Calculated properties

With r2SCAN, we obtain for a-In-Ga-Zn-O (In:Ga:Zn = 1:2:1) containing an O_i defect (charge -1, with O bonded to Zn at 1.99 Å, In at 2.06 Å, In at 2.22 Å) (remark: a learned potential made the glass) a Bader charge of that O of -1.09 e.